First-principles data

[r2SCAN meta-GGA] CaIn2Ir4Sn4 [I-42m], (001) surface, 14.5 Å film: mean nearest-neighbour distance = 2.673 Å, film thickness (nucleus to nucleus) = 13.77 Å, minimum nearest-neighbour distance = 2.549 Å
[DFT (PBEsol)] (001)-oriented tetragonal Fe2Al3 surface [I4/mmm], d_slab = 21.4 Å: mean nearest-neighbour distance = 2.419 Å, film thickness (nucleus to nucleus) = 19.50 Å, minimum nearest-neighbour distance = 2.378 Å
[DFT (PBEsol)] (10-10)-oriented rhombohedral Co4ZnGa3 surface [R-3m], d_slab = 3.5 Å: mean nearest-neighbour distance = 2.332 Å, film thickness (nucleus to nucleus) = 4.064 Å, minimum nearest-neighbour distance = 2.288 Å
[HSE06 hybrid DFT] (001)-oriented monoclinic LiBeN surface [P21/c], d_slab = 9.4 Å: mean nearest-neighbour distance = 1.697 Å, film thickness (nucleus to nucleus) = 9.117 Å, minimum nearest-neighbour distance = 1.482 Å
[r2SCAN meta-GGA] Pt3SeTe5 [P31m], (10-10) surface, 6.0 Å film: mean nearest-neighbour distance = 2.567 Å, film thickness (nucleus to nucleus) = 3.866 Å, minimum nearest-neighbour distance = 2.507 Å
[r2SCAN meta-GGA] (100)-oriented tetragonal CdHg4Te5 surface [I-4m2], d_slab = 4.6 Å: mean nearest-neighbour distance = 2.765 Å, film thickness (nucleus to nucleus) = 2.935 Å, minimum nearest-neighbour distance = 2.764 Å
[DFT (PBEsol)] (001)-oriented monoclinic W3Ag2 surface [C2/m], d_slab = 7.9 Å: mean nearest-neighbour distance = 2.580 Å, film thickness (nucleus to nucleus) = 7.229 Å, minimum nearest-neighbour distance = 2.448 Å
[r2SCAN meta-GGA] (100)-oriented tetragonal Pd5Cu2Sb surface [I4/mmm], d_slab = 10.1 Å: mean nearest-neighbour distance = 2.608 Å, film thickness (nucleus to nucleus) = 8.110 Å, minimum nearest-neighbour distance = 2.537 Å